Computed values

[vdW-DF-cx] (110)-oriented Ru2PtCuAl2 surface (space group P4/mmm), 6.4 Å thick layer: WF = 4.82 eV
[optB88-vdW] CaMg2Cu4, (100)-cut slab, thickness ≈ 8 Å, indices referred to the ordered cell, Ni substituted for the outermost Cu (remark: doubtful): WF = 3.61 eV
[PBEsol] (100)-oriented LaCu2 surface (space group I41/amd), 11.9 Å thick layer: WF = 3.28 eV
[PBEsol] (10-10)-oriented Ti5Co surface (space group P63/mmc), 4.7 Å thick layer: WF = 3.90 eV
[r2SCAN+rVV10] SnMoSe4 (space group Cm), nanosheet, number of layers: 2: WF = 5.58 eV
[PBEsol] (101)-oriented Ca2Rh surface (space group I4/mcm), 4.6 Å thick layer: WF = 2.91 eV
[r2SCAN] HfTiNbSi6 (space group Imm2), (110) surface, 9.1 Å film: WF = 3.87 eV
[r2SCAN+SOC] (100)-oriented NbZnGa surface (space group P4/nmm), 3.7 Å thick layer: WF = 4.23 eV
[optB88-vdW] Pd3Se (space group Cmcm), (100) surface, 7.7 Å film: WF = 4.57 eV
[r2SCAN] (11-20)-oriented ScTaN2 surface (space group P63/mmc), 7.6 Å thick layer: WF = 3.56 eV
[r2SCAN] Hf2IrPd, (001)-cut slab, thickness ≈ 9 Å, indices referred to the ordered cell, Ni substituted for the outermost Ir: WF = 3.92 eV
[HSE06] (11-20)-oriented LaRu surface (space group P63/mmc), 9.7 Å thick layer (remark: doubtful): WF = 2.74 eV
[r2SCAN] (11-20)-oriented BaSrPdAl surface (space group R3m), 4.4 Å thick layer: WF = 2.46 eV
[r2SCAN+D3(BJ)] (100)-oriented Hf2Ti4In3 surface (space group C2/m), 6.9 Å thick layer: WF = 3.92 eV
[PBEsol] (110)-oriented NbMnIrAl surface (space group F-43m), 8.6 Å thick layer: WF = 4.70 eV
[PBEsol] (001)-oriented SrGa2Al surface (space group Pnma), 11.4 Å thick layer: WF = 3.58 eV
[r2SCAN] (11-20)-oriented IrCu3 surface (space group R-3m), 3.9 Å thick layer: WF = 4.46 eV
[TM] YSc4 (space group I4/m), (110) surface, 5.2 Å film: WF = 3.01 eV
[r2SCAN] (001)-oriented Pd2In surface (space group Pnma), 8.2 Å thick layer: WF = 4.39 eV
[PBEsol] (100)-oriented Ti5MoCu2 surface (space group I4/mmm), 4.4 Å thick layer: WF = 4.17 eV
[LDA] (10-11)-oriented IrPt3Ni3 surface (space group R-3), 11.0 Å thick layer: WF = 5.36 eV
[HSEsol] (010)-oriented Mg5VO6 surface (space group C2/m), 4.5 Å thick layer (remark: doubtful: the k-mesh, or the interpolation on it, may be too coarse): WF = 2.89 eV
[r2SCAN] (010)-oriented LaY2Ni4Zn2 surface (space group C2/m), 6.2 Å thick layer: WF = 3.40 eV
[PBEsol] Nb2V3Fe (space group P63/mmc), (10-10) surface, 4.3 Å film: WF = 4.20 eV